DFT results

We ran r2SCAN molecular dynamics on the recoil ejection of O from the surface of clean Al(111) surface after addition of 14.5 O/nm² (O knocked outward at 0° to the surface normal, no atom higher, 3 O-Al bonds to the substrate, 0.83 nm² supercell at 0 K) (remark: not checked against measurements) and found that its estimated outward kinetic energy of the ejected O atom after a recoil of 11.43 eV is 1.11 eV and its estimated outward kinetic energy of the ejected O atom after a recoil of 12.44 eV is 2.34 eV.